First-principles data

gaseous RuCpCl(CO)⁺, doublet, cation of: carbonylchloro(cyclopentadienyl)ruthenium / ωB97X-D3(BJ) / minimum center–ligand bond length r(Ru–C): 2.009 angstrom / max. central atom-ligand distance d(Ru-C): 2.214 angstrom / Ru-Cl internuclear distance: 2.185 angstrom / carbon–ruthenium–chlorine angle: 103 degrees / carbon–ruthenium–cyclopentadienyl angle: 124 degrees / chlorine–ruthenium–cyclopentadienyl angle: 134 degrees
gaseous Ru(allyl)Br(CO)3, name: (allyl)bromotricarbonylruthenium / ωB97X-D3(BJ) / minimum center–ligand bond length r(Ru–C): 1.883 angstrom / max. central atom-ligand distance d(Ru-C): 2.227 angstrom / Ru-Br internuclear distance: 2.558 angstrom / narrowest Br–Ru–C angle: 83 degrees / largest Br–Ru–C bond angle: 175 degrees / Br-Ru-allyl angle: 91 degrees
gaseous Ru(C6H6)(dmbd), dmbd: 2,3-dimethylbutadiene / PBE0-D3(BJ) / shortest Ru–C bond distance between the central atom and a ligand: 2.128 angstrom / longest center-to-ligand Ru-C distance: 2.222 angstrom / IAO atomic charge at the Ru centre: 0.60 e / net Bader charge on the Ru center: 0.64 e
gaseous Ru(allyl)I(CO)3, name: (allyl)tricarbonyliodoruthenium / ωB97X-D3(BJ) / minimum center–ligand bond length r(Ru–C): 1.888 angstrom / max. central atom-ligand distance d(Ru-C): 2.233 angstrom / Ru-I internuclear distance: 2.724 angstrom / smallest C–Ru–C bond angle: 93 degrees / largest C–Ru–C bond angle: 100 degrees / narrowest C–Ru–I angle: 83 degrees